Computed values

formula & space group & case & method & result \\
\hline
La₆CoRh₂Au & R3, rhombohedral & - & r²SCAN & mean atoms-in-molecules (AIM) basin volume for La 29.2 Å³; mean atoms-in-molecules (AIM) basin volume for Co 25.4 Å³; mean atoms-in-molecules (AIM) basin volume for Rh 31.2 Å³; mean atoms-in-molecules (AIM) basin volume for Au 34.3 Å³ \\
TlPHSe₃ & C2/m, monoclinic & - & r²SCAN+rVV10 & formation energy -0.20 eV per atom \\
YZr₂Cu₄Ge₄ & Immm, orthorhombic & - & r²SCAN & formation energy -0.57 eV per atom \\
C₆H₁₂N₂NiO₆ & P2₁, monoclinic & - & HSE & calculated minimum direct energy gap 4.90 eV \\
BaMnRhAs₂ & I-4m2, tetragonal & - & r²SCAN & single-crystal elastic constant C11 115 GPa; single-crystal elastic constant C12 28.4 GPa; single-crystal elastic constant C13 52.7 GPa; single-crystal elastic constant C33 87.1 GPa; single-crystal elastic constant C44 36.3 GPa; single-crystal elastic constant C66 31.4 GPa \\
ZrCu₂Zn & Fm-3m, cubic & - & r²SCAN & wavelength of the reflectance dip 540 nm; reflectance R(λ_dip) 36 % \\
Rb2YBiTe4 & P2/m & - & r²SCAN shifted to the HSE06 gap with spin–orbit coupling & calculated onset–gap separation (E_onset − E_gap) 0.09 eV; lowest photon energy with direct absorption coefficient α_dir ≥ 10 μm⁻¹ 1.90 eV; 589 nm absorption coefficient due to k-conserving transitions 18 per μm; ideal solar cell efficiency for a 0.5 μm thick absorber with direct absorption only 28.9 % \\
TmAu & Cmcm, orthorhombic & - & r²SCAN & Bader partial charge averaged over Tm sites 1.67 e; Bader partial charge averaged over Au sites -1.67 e \\
C₁₂H₁₄Cl₂N₂ & Pnnm, orthorhombic & - & r²SCAN+rVV10 & Bader partial charge averaged over C sites 0.20 e; Bader partial charge averaged over H sites 0.13 e; Bader partial charge averaged over N sites -1.34 e; Bader partial charge averaged over Cl sites -0.79 e \\
Ti2Mn4Zn3C3 & C2/c & - & r²SCAN & shortest Mn–C bond length 1.99 Å; shortest Ti–C bond length 2.09 Å; Zn–Zn nearest-neighbor distance 2.58 Å \\
BaSb₂As & C2/m, monoclinic & - & r²SCAN+rVV10 & single-crystal elastic constant C44 15.9 GPa; single-crystal elastic constant C55 25.4 GPa; single-crystal elastic constant C66 28.0 GPa; single-crystal elastic constant C15 1.5 GPa; single-crystal elastic constant C25 -4.1 GPa; single-crystal elastic constant C35 4.0 GPa \\
Y8CuAg2 & Cm & - & r²SCAN & net spin moment 0.08 μ_B/atom \\
In₁₄SnSb & Amm2, orthorhombic & 119Sn Mössbauer spectrum & r²SCAN & Sn Mössbauer shift δ (w.r.t. CaSnO₃ or SnO₂) 2.67 mm/s; Mössbauer quadrupole splitting of tin 1.02 mm/s; Sn-site Vzz -11.5 ×10²¹ V/m²; asymmetry parameter of the electric field gradient at Sn 0.67 \\
SrAu4Ge3 & P4/mmm & - & r²SCAN & imaginary dielectric function ε2 (interband only) at 3 eV 12; imaginary dielectric function ε2 (interband only) at 5 eV 6.3 \\
NaIn₂NpCl₆ & C2/m, monoclinic & - & r²SCAN+rVV10 & valence-band effective DOS at 300 K 1.2e+21 per cm³; separation of the two highest valence bands in the VBM spin channel 0.00 eV; energy separation between the spin-up and spin-down valence-band maxima 1.64 eV \\
Ni2Pd8Ag & C2/m & - & r²SCAN & shortest Ni–Pd bond length 2.60 Å; shortest Pd–Ag bond length 2.74 Å \\